Computed values

With r2SCAN+rVV10, we obtain for tetragonal (P42/nmc) HfO2 with Ca on 3.12% of the cation sites and Ta on 6.25% of the cation sites (stress-free, one quasi-random Hf29Ta2CaO64 cell) (remark: the tetragonal cell is distorted, and is tetragonal only on average) an average transverse effective charge Z*T of Ta of 6.28 e, an average transverse effective charge Z*T of Hf of 5.26 e, an average transverse effective charge Z*T of Ca of 2.51 e and an average transverse effective charge Z*T of O of -2.62 e.